First-principles data

Task: estimate the PET-OMat-S (machine-learned potential) result for Ba2ZnSn intermetallic [P21/m].
Answer: lowest optical phonon at the zone centre (negative if imaginary) 35.36 cm⁻¹

Task: estimate the GGA-PBEsol result for Sr2PtIn6 [P-3m1].
Answer: lowest optical phonon at the zone centre (negative if imaginary) 35.71 cm⁻¹

Task: estimate the GGA-PBEsol result for CdCu2SiS3Se [Cm].
Answer: lowest optical phonon at the zone centre (negative if imaginary) 53.77 cm⁻¹

Q: What does PET-OMAD-S (machine-learned potential) give for HfTa2NbC4 (hafnium tantalum niobium carbide) [R3m]?
A: The lowest optical phonon at the zone centre (negative if imaginary) is 93.21 cm⁻¹.

Q: What does PET-OMAD-S (machine-learned potential) give for MgTi2Mo intermetallic [P4/mmm]?
A: The lowest optical phonon at the zone centre (negative if imaginary) is 137.0 cm⁻¹.

Q: What does GGA-PBEsol give for AlIn2NAs2 [P3m1]?
A: The lowest optical phonon at the zone centre (negative if imaginary) is 45.17 cm⁻¹.

Q: What does GGA-PBEsol give for Zr2Sr2Sb2OF2 [I4/mmm]?
A: The lowest optical phonon at the zone centre (negative if imaginary) is 66.01 cm⁻¹.

Q: What does PET-MAD-S 1.6 (machine-learned potential) give for YCuSi3 (yttrium copper silicide) [P2/m]?
A: The lowest optical phonon at the zone centre (negative if imaginary) is 93.96 cm⁻¹.